First-principles data

Task: estimate the HSE06//r2SCAN+rVV10 result for hydroxylated anatase TiO2(001), with 4.7 terminal OH per nm², after replacing 3.1 OH per nm² by Br (periodic surface cell, 1.28 nm² in area).
Answer: vacuum level shift relative to the unmodified surface, referenced to the electrostatic potential deep in the slab 0.55 eV

Q: What does r²SCAN give for O_{i} in nickel silicide (Ni3Si) [Pm-3m] (most stable position, O coordination: 1 Si + 3 Ni) (remark: rough, from a coarse k-mesh)?
A: The V_rel is 11.9 Å3.

Task: estimate the r2SCAN on HSE06 geometries result for a nearest-neighbor O_{i}–S_{Si} pair in Si (q = +1, S = 1/2, approximately C1 symmetry).
Answer: total oxygen spin population 0.00 electrons, total sulfur spin population 0.06 electrons and total silicon spin population 0.94 electrons

Q: What does r2SCAN molecular dynamics give for one impact of a neutral 30 eV Ar atom on (0001) graphite surface (perpendicular impact on a slab at 0 K, lateral offsets of 0.08 and 1.36 Å from two uppermost C atoms, depth positive below the highest host atom and negative above) (remark: one trajectory, not a mean)?
A: The slab KE at t = 1.1 fs is 0.00 eV, the slab KE at t = 6.5 fs is 0.00 eV, the slab KE at t = 12 fs is 0.05 eV, the slab KE at t = 17.9 fs is 1.30 eV, the slab KE at t = 22.5 fs is 5.14 eV and the slab KE at t = 29.4 fs is 11.39 eV.

Task: estimate the r²SCAN result for a Ga atom (bonded to 4 O at 1.80 to 1.97 Å) in amorphous indium gallium zinc oxide with an atomic ratio of In:Ga:Zn = 2:1:1 (pristine, quenched model 2) (remark: such values missed their lab check; a learned potential made the glass).
Answer: C_Q(⁷¹Ga) -27.4 MHz and asymmetry parameter of the nuclear quadrupole interaction 0.63

Task: estimate the r²SCAN result for an In atom (bonded to 6 O at 2.10 to 2.52 Å) in amorphous indium gallium zinc oxide with an atomic ratio of In:Ga:Zn = 5:1:3 (pristine, quenched model 1) (remark: such values missed their lab check, which had only other elements; a learned potential made the glass).
Answer: ¹¹⁵In NQCC (C_Q) 259 MHz and asymmetry parameter of the nuclear quadrupole interaction 0.58

Task: estimate the PBEsol + Boltzmann transport with a constant mean free path result for intermetallic CuAuSn [I4/mmm] (r2SCAN-relaxed structure) (remark: not checked against measurements).
Answer: three-axis average of the transverse orbital MR at a field-mean free path product of 100 T nm 1.9 %, three-axis average of the transverse orbital MR at a field-mean free path product of 1000 T nm 41 %, three-axis-averaged longitudinal orbital magnetoresistance at Bλ = 100 T·nm 0.65 % and three-axis-averaged longitudinal orbital magnetoresistance at Bλ = 1000 T·nm 12 %

Q: What does scalar-relativistic r2SCAN give for an isolated neutral B–Si atom pair (lowest electronic state found, positive when Si carries the partial positive charge)?
A: The electric dipole moment at an internuclear distance of 0.7 Å is 1.61 D, the electric dipole moment at an internuclear distance of 0.8 Å is 1.63 D, the electric dipole moment at an internuclear distance of 0.9 Å is 1.61 D, the electric dipole moment at an internuclear distance of 1 Å is 1.48 D, the electric dipole moment at an internuclear distance of 1.1 Å is 1.24 D and the electric dipole moment at an internuclear distance of 1.2 Å is 0.23 D.

Task: estimate the rev-vdW-DF2//r2SCAN+rVV10 result for the reaction [C5H9O2]* + MoCl5 → Cl* + [C5H9O2]MoCl4* at a full inhibitor layer of pivalic acid (bound by tBuCOOH + OH* → C5H9O2* + H2O; 3.6 per nm²) on amorphous Al2O3 with 7.2 OH per nm² (1.11 nm² cell) (remark: not checked against measurements; from a constrained structure, not a true saddle; one patch of a glass that a learned potential made; the slab has a lower form).
Answer: ΔETS (vs. separated reactants) 3.32 eV and activation energy from the adsorbed state 3.68 eV

Q: What does scalar-relativistic ωB97M-V give for an isolated neutral V–Sb atom pair (lowest state found, E(AB) − E(A) − E(B)) (remark: not checked against measurements)?
A: The interaction potential at an internuclear distance of 2 Å is 0.622 eV, the interaction potential at an internuclear distance of 2.2 Å is -1.102 eV and the interaction potential at an internuclear distance of 2.4 Å is -1.703 eV.

Q: What does RPBE//rev-vdW-DF2 give for the reaction Ta(N(CH3)2)(NH3)* → Ta(N(CH3)2)* + NH3* on N-terminated ε-TaN(10-11)?
A: The Ea from the adsorbed reactant is 0.65 eV.

Q: What does scalar-relativistic CCSD(T) give for an isolated neutral Ca–Mn atom pair (lowest electronic state found, head-on collision, vs. center-of-mass energy) (remark: not checked against measurements; less sure, as one determinant describes the pair poorly)?
A: The r_min at 1 eV is 2.714 Å and the r_min at 3 eV is 2.066 Å.

Task: estimate the r²SCAN result for one oxygen atom captured by a single vacancy in Pt [Fm-3m] (O in 3-fold Pt coordination) (remark: run without spin, though r2SCAN would give the crystal moments).
Answer: O Bader charge -0.71 e and oxygen atomic volume V from Bader partitioning 9.2 Å3

Q: What does PBEsol + transition-state theory with r2SCAN vibrations give for the Al vacancy on Al/Cu-terminated D513 Cu2Al3(11-20) (unreconstructed surface) (remark: the same calculation in r2SCAN missed its lab check on pure metals' adatoms; this ideal face wouldn't be stable in equilibrium)?
A: The log10 of the defect diffusion coefficient along [001] in cm²/s at 300 °C is -8.5, the lg(δD) for surface mass transport parallel to [001], δD in cm³/s, T = 100 °C, stoichiometric crystal is -33.2, the lg(δD) for surface mass transport parallel to [001], δD in cm³/s, T = 300 °C, stoichiometric crystal is -25.0 and the lg(δD) for surface mass transport parallel to [001], δD in cm³/s, T = 400 °C, stoichiometric crystal is -22.7.

Q: What does transition-state theory on r2SCAN+rVV10 give for the reaction [C4H7O]* + MoCl5 → Cl* + [C4H7O]MoCl4* at a full inhibitor layer of butanal (bound by butanal → C4H7O* + ½ H2; 5.6 per nm²) on pristine (100) surface of TiN (1.78 nm² supercell, gas pressure 10 Pa) (remark: not checked against measurements; each molecule is taken to wait as the bound ion; from a constrained structure, not a true saddle; the adsorbed precursor is ionized, so this holds only at about one per cell; the top may be a constrained point on the way into the layer; with estimated vibrations)?
A: The Arrhenius activation energy for reaction from the adsorbed state (400 °C) is 1.61 eV, the log10 of the pre-exponential factor for the reaction from the adsorbed state in s⁻¹ at 400 °C is 12.2 and the log10 of the first-order rate constant for reaction of the adsorbed species, in s⁻¹, at 400 °C is 0.1.

Task: estimate the RPBE//rev-vdW-DF2 result for the surface reaction Co(CO)3(NO)_ads → Co(CO)3_ads + NO_ads on CoSi2(111), Si termination (remark: the path may rise further; only an estimate, as no saddle converged; the reactant is unbound in this method, so this means little).
Answer: Ea from the adsorbed reactant 0.80 eV

Task: estimate the DD-r2SCAN result for Hg on Ga's site in β-Ga2O3 [C2/m] (on the Ga site with 6 O neighbours at a mean 2.00 Å, net spin 1 μB at charge 0 and 0 μB at charge -1) (remark: the host also self-traps holes; from an extrapolated curve; such barriers missed their lab check, and real ones can be far lower).
Answer: hole capture barrier Eb (classical, CCD, initial charge state q = -1) 0.45 eV

Q: What does r2SCAN+rVV10//rev-vdW-DF2 give for the reaction SiHI* → SiI* + H* on Ni-terminated δ-Ni2Si(100) (axes b < a < c) (remark: not checked against measurements; a bond is so stretched that an adsorbate may be little more than its pieces)?
A: The reaction energy at infinite separation of the adsorbed species is 0.16 eV.

Q: What does r2SCAN+rVV10 give for a lone C ad-atom on Ru(0001)?
A: The nearest Ru neighbor distance at the minimum-energy binding site is 1.91 Å, the vertical distance above the outermost atom of the clean surface, at the minimum-energy site is 1.03 Å, the Bader charge at the most stable site is -0.67 e and the absolute Hirshfeld spin moment of the adatom at its most stable site is 0.00 μB.

Q: What does PBE0-D3(BJ) on r2SCAN+rVV10 geometries give for the reaction Si-H + HF → Si-F + H2 of one molecule with one Si-H bond in hydrogenated amorphous silicon, with 10% H (modelled as H12Si108) (at one 1.49 Å bond picked for a low transition state, with the attacked Si bonded to H at 1.49, H at 1.49, Si at 2.30 and Si at 2.30 Å, and the leaving H to Si at 1.49 Å, the 2nd of 2 such) (remark: the same calculation in r2SCAN+rVV10 missed its lab check on reaction energies; a learned potential made the glass; some cells of the glass have a lower form)?
A: The final-state energy relative to the free reactant molecule and pristine glass (by-product in the gas phase, negative if exoergic) is -0.78 eV.

Task: estimate the HSE result for Sr_{Hf} in m-HfO2 (total magnetic moment 0 μB for q = 0 and 1 μB for q = -1, metastable configuration at q = 0) (remark: one charge is never the lowest (negative U); from an extrapolated curve; such barriers missed their lab check, and real ones can be far lower).
Answer: classical e⁻ capture barrier (CCD curve crossing, q_initial = 0) 0.01 eV and Marcus activation energy for electron capture by the defect in charge state 0 0.06 eV

Q: What does transition-state theory on ωB97M-V//r2SCAN+rVV10 with a CCSD(T) cluster correction give for the reaction N-SiH2Cl* + N2H4 → N-SiH2(NHNH2)* + HCl (co-reactant's ligand exchange; following N-H* + SiH2Cl2 → N-SiH2Cl* + HCl; the grafted Si is bonded to one NH of the surface) on β-Si3N4 (0001) surface with NH2 and NH densities of 6.0 and 6.0 nm⁻², respectively (slab model with a 1.50 nm² lateral cell) (remark: r2SCAN+rVV10 missed its lab check on barriers; the products lie above the transition state)?
A: The log rate (base 10, s⁻¹ per free site) with the gas at 1 Torr as the initial state, at 100 °C is -2.7, the log rate (base 10, s⁻¹ per free site) with the gas at 1 Torr as the initial state, at 200 °C is -2.1, the log rate (base 10, s⁻¹ per free site) with the gas at 1 Torr as the initial state, at 300 °C is -1.6, the log rate (base 10, s⁻¹ per free site) with the gas at 1 Torr as the initial state, at 400 °C is -1.3, the common logarithm of the rate constant in s⁻¹ for the adsorbed reactant to cross the barrier at 100 °C is 2.9 and the common logarithm of the rate constant in s⁻¹ for the adsorbed reactant to cross the barrier at 200 °C is 4.6.

Task: estimate the r2SCAN+rVV10 result for a ferroelectric Pca2_1 Hf0.5Zr0.5O2(111) film sandwiched between W-terminated WN(0001) electrodes under short-circuit conditions (6 cation planes in the ordered alloy film, lattice mismatch taken up by straining the NiAs-type WN, sharp-interface monodomain model, polarization relative to the cubic fluorite parent) (remark: not checked against measurements).
Answer: zero-field out-of-plane polarisation of the structure at the film centre, referenced to the cubic fluorite phase 38.9 μC/cm², dielectric displacement at the film centre 40.9 μC/cm², out-of-plane strain εzz in the middle of the film (vs. bulk at the same in-plane lattice constants) -0.2 % and mean out-of-plane polar cation–anion displacement δz in the bulk crystal 0.17 Å

Q: What does transition-state theory on r2SCAN+rVV10 give for one CO2 molecule in densified a-SiO2 (at one supercell's bottleneck, ringed by 9 Si and 9 O atoms and centred 1.95 Å from the nearest atom of the empty host, with a closest C–O contact of 2.35 Å) (remark: not checked against measurements; the glass is a bond-switching model; uncertain by an order of magnitude or more; a real film may be far more permeable)?
A: The decimal logarithm of the permeability P (mol m⁻¹ s⁻¹ Pa⁻¹) of that simulation cell in the dilute-gas limit at 25 °C is -38.7, the decimal logarithm of the permeability P (mol m⁻¹ s⁻¹ Pa⁻¹) of that simulation cell in the dilute-gas limit at 200 °C is -30.4, the decimal logarithm of the permeability P (mol m⁻¹ s⁻¹ Pa⁻¹) of that simulation cell in the dilute-gas limit at 400 °C is -26.2 and the decimal logarithm of the permeability P (mol m⁻¹ s⁻¹ Pa⁻¹) of that simulation cell in the dilute-gas limit at 900 °C is -21.7.